DFT results

When initially bare α-quartz SiO2(0001), closed by siloxane bridges, after adsorbing 3.5 HCl per nm² (1.44 nm² cell) is calculated with r2SCAN+rVV10 (remark: a rebuilt layer, which a real surface needn't reach; from a provisional projection), the mean H-O ICOHP (added H bonded to 1 O) is -9.10 eV and the mean H-O bond order ICOBI (added H bonded to 1 O) is 0.78. When a reconstruction of the clean β-phase Ga2O3 (010) face, after HCl adsorption (2.9 molecules nm⁻²) (A = 1.37 nm² per surface cell) is calculated with r2SCAN+rVV10 (remark: from a provisional projection), the mean H-O ICOHP (added H bonded to 1 O) is -9.20 eV and the mean H-O bond order ICOBI (added H bonded to 1 O) is 0.80. When initially bare (110)-oriented rutile SnO2 after a surface uptake of 7.0 × 10¹⁴ HCl/cm² (A = 1.29 nm² per surface cell) is calculated with r2SCAN+rVV10 (remark: a rebuilt layer, which a real surface needn't reach; from a provisional projection; sensitive to the slab's thickness), the mean H-O ICOHP (added H bonded to 1 O) is -8.70 eV and the mean H-O bond order ICOBI (added H bonded to 1 O) is 0.69. When rearranged bare monoclinic HfO2(001) after adsorption of 2.8 HF/nm² (A = 1.05 nm² per surface cell) is calculated with r2SCAN+rVV10 (remark: a rebuilt layer, which a real surface needn't reach; from a provisional projection), the mean H-O ICOHP (added H bonded to 1 O) is -9.26 eV and the mean H-O bond order ICOBI (added H bonded to 1 O) is 0.77. When initially clean amorphous InGaZnO4 after adsorption of 0.9 HF/nm² (A = 1.16 nm² per surface cell) is calculated with r2SCAN+rVV10 (remark: from a provisional projection; one patch of a glass that a learned potential made), the mean H-O ICOHP (added H bonded to 1 O) is -9.22 eV and the mean H-O bond order ICOBI (added H bonded to 1 O) is 0.77. When initially bare (110)-oriented rutile TiO2 after a surface uptake of 3.5 × 10¹⁴ HF/cm² (A = 1.15 nm² per surface cell) is calculated with r2SCAN+rVV10 (remark: a rebuilt layer, which a real surface needn't reach; from a provisional projection; sensitive to the slab's thickness), the mean H-O ICOHP (added H bonded to 1 O) is -9.18 eV and the mean H-O bond order ICOBI (added H bonded to 1 O) is 0.75. When initially pristine α-Al2O3(0001) with HBr adsorbed at 5.1 nm⁻² (A = 1.37 nm² per surface cell) is calculated with r2SCAN+rVV10 (remark: from a provisional projection), the mean H-O ICOHP (added H bonded to 1 O) is -9.09 eV and the mean H-O bond order ICOBI (added H bonded to 1 O) is 0.76. We ran r2SCAN+rVV10 on a rearranged form of hydroxylated hexagonal La2O3(0001), with OH, after adsorbing 5.0 HCl per nm² (1.20 nm² cell) (remark: a rebuilt layer, which a real surface needn't reach; from a provisional projection) and found that its mean H-O ICOHP (added H bonded to 1 O) is -9.53 eV and its mean H-O bond order ICOBI (added H bonded to 1 O) is 0.74. We ran r2SCAN+rVV10 on a rearranged surface-fluorinated m-ZrO2(-111) slab bearing F, with HF adsorbed at an areal density of 4.5 nm⁻² (A = 1.33 nm² per surface cell) (remark: a rebuilt layer, which a real surface needn't reach; from a provisional projection) and found that its mean H-O ICOHP (added H bonded to 1 O) is -9.43 eV and its mean H-O bond order ICOBI (added H bonded to 1 O) is 0.76. When Y2O3(111) (bixbyite phase, hydroxylated, 3.1 μ-OH/nm²) + 4.1 adsorbed HF/nm² (A = 1.94 nm² per surface cell) is calculated with r2SCAN+rVV10 (remark: from a provisional projection), the mean H-O ICOHP (added H bonded to 1 O) is -9.36 eV and the mean H-O bond order ICOBI (added H bonded to 1 O) is 0.82. When initially clean MgO(100) with 2.8 adsorbed HCl molecules per nm² (A = 1.41 nm² per surface cell) is calculated with r2SCAN+rVV10 (remark: a rebuilt layer, which a real surface needn't reach; from a provisional projection), the mean H-O ICOHP (added H bonded to 1 O) is -9.36 eV and the mean H-O bond order ICOBI (added H bonded to 1 O) is 0.75. When initially pristine α-MoO3(010) with HF adsorbed at 10.8 nm⁻² (A = 1.29 nm² per surface cell) is calculated with r2SCAN+rVV10 (remark: a rebuilt layer, which a real surface needn't reach; from a provisional projection; the slab may be too thin), the mean H-O ICOHP (added H bonded to 1 O) is -9.06 eV and the mean H-O bond order ICOBI (added H bonded to 1 O) is 0.70.